Au3Sb2 in P-3m1 | r2SCAN meta-GGA | real part ε1 of the complex permittivity for 633 nm light: -22 | imaginary part of the dielectric function at 633 nm: 32
PdBiSb in P213 | r2SCAN meta-GGA | real part ε1 of the complex permittivity for 633 nm light: -9.5 | imaginary part of the dielectric function at 633 nm: 32
LaRu2RhB2 in Cmmm | r2SCAN meta-GGA | real part ε1 of the complex permittivity for 633 nm light: 1.7 | imaginary part of the dielectric function at 633 nm: 17
Mg3NiRh2In3 in P-62m | r2SCAN meta-GGA | real part ε1 of the complex permittivity for 633 nm light: -7.3 | imaginary part of the dielectric function at 633 nm: 15
LaCu4P3 in P4/nmm | r2SCAN meta-GGA | real part ε1 of the complex permittivity for 633 nm light: 15 | imaginary part of the dielectric function at 633 nm: 18
Cu3Au3Zn in P63/m | r2SCAN meta-GGA | real part ε1 of the complex permittivity for 633 nm light: -16 | imaginary part of the dielectric function at 633 nm: 9.7
Sr3Pd2Zn9 in Immm | r2SCAN meta-GGA | real part ε1 of the complex permittivity for 633 nm light: -13 | imaginary part of the dielectric function at 633 nm: 14
Cu2SnTe3 in Imm2 | r2SCAN+rVV10 | real part ε1 of the complex permittivity for 633 nm light: 9.2 | imaginary part of the dielectric function at 633 nm: 6.9
Sr2RhCu3Ge4 in P-4m2 | r2SCAN meta-GGA | real part ε1 of the complex permittivity for 633 nm light: -9.2 | imaginary part of the dielectric function at 633 nm: 11
SrPd7Sn2P2 in C2/m | r2SCAN meta-GGA | real part ε1 of the complex permittivity for 633 nm light: -1.0 | imaginary part of the dielectric function at 633 nm: 13
NiPt in I41/amd | r2SCAN meta-GGA | real part ε1 of the complex permittivity for 633 nm light: -18 | imaginary part of the dielectric function at 633 nm: 25
Ba4BiBr3 in Cmmm | r2SCAN+rVV10 | real part ε1 of the complex permittivity for 633 nm light: 2.7 | imaginary part of the dielectric function at 633 nm: 1.8
Ni4AuIn in F-43m | r2SCAN meta-GGA | real part ε1 of the complex permittivity for 633 nm light: -10 | imaginary part of the dielectric function at 633 nm: 17
Sc3CoAl5 in Amm2 | r2SCAN meta-GGA | real part ε1 of the complex permittivity for 633 nm light: 2.4 | imaginary part of the dielectric function at 633 nm: 22
MgAu6In in I4/mmm | r2SCAN meta-GGA | real part ε1 of the complex permittivity for 633 nm light: -14 | imaginary part of the dielectric function at 633 nm: 10
Pd6Zn5As in Immm | r2SCAN meta-GGA | real part ε1 of the complex permittivity for 633 nm light: -9.4 | imaginary part of the dielectric function at 633 nm: 9.3
ZrCoIrAl in F-43m | r2SCAN meta-GGA | real part ε1 of the complex permittivity for 633 nm light: 14 | imaginary part of the dielectric function at 633 nm: 13
SrCa2Cu2 in Cmc21 | r2SCAN+rVV10 | real part ε1 of the complex permittivity for 633 nm light: -9.9 | imaginary part of the dielectric function at 633 nm: 7.0
LaNi3ZnAl in P2/m | r2SCAN meta-GGA | real part ε1 of the complex permittivity for 633 nm light: -6.3 | imaginary part of the dielectric function at 633 nm: 17
Ba2Pt3Zn5 in Ibam | r2SCAN meta-GGA | real part ε1 of the complex permittivity for 633 nm light: -7.1 | imaginary part of the dielectric function at 633 nm: 17
Au5ZnIn in Cmcm | r2SCAN meta-GGA | real part ε1 of the complex permittivity for 633 nm light: -18 | imaginary part of the dielectric function at 633 nm: 18
La2PtIn8 in P4/mmm | r2SCAN meta-GGA | real part ε1 of the complex permittivity for 633 nm light: -11 | imaginary part of the dielectric function at 633 nm: 27
MoPt3 in I4/mmm | r2SCAN meta-GGA | real part ε1 of the complex permittivity for 633 nm light: 9.6 | imaginary part of the dielectric function at 633 nm: 52
hexagonal close-packed lithium | r2SCAN meta-GGA | real part ε1 of the complex permittivity for 633 nm light: -12 | imaginary part of the dielectric function at 633 nm: 1.8